Simulation summary

1. IrSCl (P3m1): r2SCAN+rVV10 shifted to the HSE06 gap refractive index at 589 nm (E ⊥ c) 3.35, n (E ∥ c, λ = 589 nm) 2.61
2. KGdO2 (R-3m): hybrid DFT (HSE06) theoretical smallest valence-to-conduction band separation at the same k-point 5.42 eV